DFT results

HISS gives Sn₂AuInNi₂ (P-4m2) an atomic volume of 18.5 Å^3/atom.